{"compound": "L10 CoNi", "space_group": "P4/mmm", "system": "(1 1 0) face, 3.4 Å slab", "method": "PBEsol", "surface energy per unit area [J/m^2]": 2.74}
{"compound": "WMoSi4", "space_group": "Cmmm", "system": "(0 1 0) face, 11.7 Å slab", "method": "r2SCAN+rVV10", "remark": "doubtful: it includes the strain energy of another functional's geometry", "surface energy per unit area [J/m^2]": 2.87}